Computed values

formula; system; functional; remark; IR intensity per cell summed over both in-plane directions [km/mol]
amorphous HfO2 slab bearing 6.7 OH per square nanometer of surface; "band of the bend of OH bonded to Hf (mixed with the bend of OH bonded to two Hf; the higher in wavenumber of 2 such; one mode per cell), 1.2 nm² surface cell"; GGA-PBEsol; "not checked against measurements; one small patch, and a learned potential made the glass; rough, from few k-points"; 67